rhombohedral GaIn3SbP3 (R3m) was studied in LDA (remark: without LO-TO splitting), where its highest optical phonon frequency at Γ equals 315 cm^-1. β-HfNBr (R-3m) was studied in PBE+D3(BJ) (remark: without LO-TO splitting), where its highest optical phonon frequency at Γ equals 603 cm^-1. Within PET-MAD-S 1.6 (machine-learned potential), tetragonal LiCu4PBi2 (P4/mmm) (remark: without LO-TO splitting) is found to have a highest optical phonon frequency at Γ of 404 cm^-1. Within SevenNet-0 (machine-learned potential), Au2PdSn3 (R-3c) (remark: without LO-TO splitting) is found to have a highest optical phonon frequency at Γ of 133 cm^-1. Within GFN1-xTB (tight binding), tetragonal Al3Ga4As6P (I-4m2) (remark: without LO-TO splitting) is found to have a highest optical phonon frequency at Γ of 392 cm^-1. Within Tersoff (force field), GeSi7 (P-43m) (-1.2% biaxial strain in the (001) plane) (remark: without LO-TO splitting) is found to have a highest optical phonon frequency at Γ of 537 cm^-1. trigonal ordered Cd0.5Hg0.5Se (P3m1) (+0.75% uniaxial strain along [1-100]) was studied in PBE (remark: without LO-TO splitting), where its highest optical phonon frequency at Γ equals 168 cm^-1. trigonal ordered AlSe0.75S0.25 (P3m1) was studied in PBE+D3(BJ) (remark: without LO-TO splitting), where its highest optical phonon frequency at Γ equals 472 cm^-1.